DFT results

niobium digermanide (space group Pnma) by r²SCAN+D3(BJ) => formation energy from the elements -0.28 eV atom⁻¹; vs expt.: NbGe2 (hexagonal, P6222): formation enthalpy = -87.1 kJ/mol (298 K, derived from disproportionation temperature and thermodynamic data)
Ca2SnGeO6 (space group I4/m) by DFT-PBEsol => formation energy from the elements -2.31 eV atom⁻¹
Ge3Sb2Se2Te4 (space group R3m) by DFT (LDA) (remark: doubtful: it includes the strain energy of another functional's geometry) => formation energy from the elements -0.12 eV atom⁻¹
W3Sn (space group Pm-3n) by SG4 => formation energy from the elements 0.29 eV atom⁻¹
AuPF6 (space group Fm-3m) by optB86b-vdW (remark: doubtful: it includes the strain energy of another functional's geometry) => formation energy from the elements -1.95 eV atom⁻¹
BaIrPb (space group P4/nmm) by DFT-PBEsol => formation energy from the elements -0.18 eV atom⁻¹
LiHg2TlSe4 (space group I-42m) by SevenNet-0+D3(BJ) (machine-learned potential) => formation energy from the elements -0.39 eV atom⁻¹
In5N2As3 (space group Imm2) by vdW-DF-cx (remark: doubtful: it includes the strain energy of another functional's geometry) => formation energy from the elements -0.06 eV atom⁻¹
AgHg2GaTe4 (space group I-4) by MACE-MPA-0 (machine-learned potential) => formation energy from the elements -0.25 eV atom⁻¹
C14H4F6N4 (space group P-1) by DFT (LDA) (remark: doubtful: it includes the strain energy of another functional's geometry) => formation energy from the elements -0.51 eV atom⁻¹
AuCu2Sn3 (space group P6_3/mmc) by DFT-r2SCAN => formation energy from the elements -0.06 eV atom⁻¹
ScAgTeSe (space group P2/m) by PET-MAD-S 1.6 (machine-learned potential) => formation energy from the elements -1.10 eV atom⁻¹
CoNi2Sn8 (space group P-1) by DFT (LDA) => formation energy from the elements 0.03 eV atom⁻¹
tantalum oxytribromide (space group Aem2) by r²SCAN+D3(BJ) => formation energy from the elements -1.75 eV atom⁻¹
Co5Ag3 (space group P3m1), spins ferromagnetic by AM05 (remark: doubtful: it includes the strain energy of another functional's geometry) => formation energy from the elements 0.30 eV atom⁻¹
Zr2Fe2Cu (space group C2/c) by BLYP (remark: doubtful: it includes the strain energy of another functional's geometry) => formation energy from the elements -0.08 eV atom⁻¹
K2CuAuBr6 (space group I4/mmm) by rSCAN (remark: doubtful: it includes the strain energy of another functional's geometry) => formation energy from the elements -1.08 eV atom⁻¹
Nb4Mo2Co7 (space group R3m) by DFT-PBEsol => formation energy from the elements -0.17 eV atom⁻¹
Ta3PbC (space group Cmcm) by DFT-PBEsol => formation energy from the elements -0.14 eV atom⁻¹
CeAu2Si2 (space group I4/mmm) by DFT-HSE06 (remark: doubtful: it includes the strain energy of another functional's geometry) => formation energy from the elements -0.64 eV atom⁻¹
Cs4Au2SbP (space group Amm2) by TM => formation energy from the elements -0.46 eV atom⁻¹
Nb3CrAl2Si2 (space group P3m1) by DFT-HSE06 => formation energy from the elements 0.03 eV atom⁻¹
TiTa2Mo4 (space group C2/m) by DFT-PBEsol => formation energy from the elements -0.10 eV atom⁻¹
ZnC2N2S2 (space group C2/c) by DFT-r2SCAN => formation energy from the elements 0.03 eV atom⁻¹
tetradymite-type Sb2SeTe2 (space group R-3m) by rVV10 (remark: doubtful: it includes the strain energy of another functional's geometry) => formation energy from the elements -0.16 eV atom⁻¹
Ni4Mn3Fe (space group I4/mmm) by r²SCAN-L (remark: doubtful: it includes the strain energy of another functional's geometry) => formation energy from the elements -0.09 eV atom⁻¹
HfVCo2B6 (space group C2/m) by DFT-HSE06 (remark: doubtful: it includes the strain energy of another functional's geometry) => formation energy from the elements -0.54 eV atom⁻¹
Ag3Ga2AlSeS5 (space group P1) by PET-OMat-S (machine-learned potential) => formation energy from the elements -0.58 eV atom⁻¹
SnAu2H8 (space group P-1) by HSE06+D3(BJ) (remark: doubtful: it includes the strain energy of another functional's geometry) => formation energy from the elements 0.38 eV atom⁻¹
In3Al3As4P2 (space group Cm) by DFT-PBEsol => formation energy from the elements -0.32 eV atom⁻¹
Ag4Hg2Si2SeSTe6 (space group P1) by DFT-r2SCAN (remark: doubtful: it includes the strain energy of another functional's geometry) => formation energy from the elements -0.19 eV atom⁻¹
Pb4Sn2Te3Se3 (space group C2/m) by DFT-PBEsol => formation energy from the elements -0.40 eV atom⁻¹